Calculated properties

MS-B86bl gives the (11-20) surface of rhombohedral SnAu2Sb [R3m] (6.2 Å film) (remark: doubtful: it includes the strain energy of another functional's geometry) a surface energy γ of 0.48 J/m².
PET-OMat-S (machine-learned potential) predicts that the (110) surface of orthorhombic Pd2B [Pnnm] (6.9 Å film) has a surface energy γ of 1.22 J/m².
r2SCAN+SOC gives the (11-20) surface of hexagonal CaHSBr [P63mc] (10.8 Å film) (remark: doubtful: it includes the strain energy of another functional's geometry) a surface energy γ of 0.34 J/m².
DFT (PBEsol) gives the (11-20) surface of InAl4AsSb4 [R3m] (6.5 Å film) a surface energy γ of 0.59 J/m².
DFT-LDA gives the (001) surface of orthorhombic Al8RhIr2 [Immm] (5.7 Å film) (remark: doubtful: it includes the strain energy of another functional's geometry) a surface energy γ of 2.07 J/m².
r2SCAN+D3(BJ)-ATM gives the (100) surface of Zr2N2O [C2/m] (9.5 Å film) a surface energy γ of 1.29 J/m².
hybrid DFT (HSE06) gives the (001) surface of AuCuSeS3 [P21/m] (7.6 Å film) a surface energy γ of 0.14 J/m².
vdW-DF-cx predicts that the (11-20) surface of rhombohedral CuNiF6 [R-3] (7.3 Å film) (remark: doubtful: it includes the strain energy of another functional's geometry) has a surface energy γ of 0.86 J/m².
r2SCAN+D3(BJ)-ATM gives the (11-20) surface of trigonal ordered Rb0.5K2.5P [P3m1] (14.1 Å film) a surface energy γ of 0.34 J/m².
DFT (PBEsol) gives the (100) surface of tetragonal Pd3Fe [I4/mmm] (7.7 Å film) a surface energy γ of 2.02 J/m².
HISS predicts that the (10-10) surface of hexagonal CoFeSi [P-62m] (20.3 Å film) (remark: doubtful: it includes the strain energy of another functional's geometry) has a surface energy γ of 2.03 J/m².
DFT (r2SCAN) gives the (010) surface of orthorhombic Y2SSe2 [Immm] (5.6 Å film) a surface energy γ of 0.43 J/m².
DFT (r2SCAN) gives the (110) surface of tetragonal vanadium nitride [I41md] (5.6 Å film) a surface energy γ of 3.33 J/m².
SevenNet-0 (machine-learned potential) gives the (010) surface of orthorhombic sodium carbide [Immm] (8.1 Å film) a surface energy γ of 0.52 J/m².
mBEEF gives the (10-10) surface of hexagonal AlCrTaC [P63mc] (12.9 Å film) (remark: doubtful: it includes the strain energy of another functional's geometry) a surface energy γ of 2.22 J/m².
PBEsol+SOC gives the (110) surface of tetragonal Au2Ni [I4/mmm] (4.0 Å film) a surface energy γ of 1.57 J/m².
HSEsol predicts that the (100) surface of tetragonal Ga3VHf4 [I4/mcm] (10.4 Å film) (remark: doubtful: it includes the strain energy of another functional's geometry) has a surface energy γ of 2.16 J/m².
EAM (force field) gives the (100) surface of tetragonal Ni2CoMo [I4/mmm] (8.7 Å film) a surface energy γ of 1.90 J/m².
hybrid DFT (HSE06) predicts that the (11-20) surface of rhombohedral NiPtSr2O6 [R-3] (11.1 Å film) (remark: doubtful: it includes the strain energy of another functional's geometry) has a surface energy γ of 1.03 J/m².
PET-OMat-S (machine-learned potential) gives the (100) surface of Ti3Au4 [I4/mmm] (8.4 Å film) a surface energy γ of 1.75 J/m².
DFT (PBEsol) gives the (001) surface of Sr3Pd2As3 [Cmcm] (7.9 Å film) a surface energy γ of 0.82 J/m².
DFT (PBEsol) gives the (101) surface of CaRhSb2 [P4/nmm] (7.9 Å film) a surface energy γ of 0.67 J/m².
r2SCAN+rVV10 predicts that the (010) surface of CoPTe [P21/c] (14.4 Å film) has a surface energy γ of 1.33 J/m².
hybrid DFT (HSE06) predicts that the (110) surface of Zr4MnRh3 [P4/mmm] (6.8 Å film) (remark: doubtful: it includes the strain energy of another functional's geometry) has a surface energy γ of 1.26 J/m².
SOGGA gives the (10-10) surface of hexagonal In3RhCa3Ge2 [P-62m] (19.0 Å film) (remark: doubtful: it includes the strain energy of another functional's geometry) a surface energy γ of 1.03 J/m².
DFT-LDA gives the (110) surface of tetragonal SnTe3 [P4/mmm] (9.4 Å film) a surface energy γ of 0.28 J/m².
hybrid DFT (HSE06) gives the (010) surface of monoclinic GaNi4Ta [C2/m] (3.9 Å film) (remark: doubtful: it includes the strain energy of another functional's geometry) a surface energy γ of 2.47 J/m².
DFT (PBEsol) predicts that the (0001) surface of Au2In3 [P63/mmc] (19.9 Å film) has a surface energy γ of 0.74 J/m².
DFT (r2SCAN) gives the (110) surface of tetragonal Zr5Hf4Mg [P4/mmm] (8.9 Å film) a surface energy γ of 1.57 J/m².
DFT (r2SCAN) gives the (001) surface of monoclinic indium tantalate [C2/m] (13.2 Å film) a surface energy γ of 1.17 J/m².
SevenNet-0 (machine-learned potential) predicts that the (100) surface of monoclinic Pt7Mg3 [C2/m] (13.9 Å film) has a surface energy γ of 1.32 J/m².
r2SCAN+SOC gives the (100) surface of Zr2AlSi2 [Immm] (5.8 Å film) (remark: doubtful: it includes the strain energy of another functional's geometry) a surface energy γ of 1.92 J/m².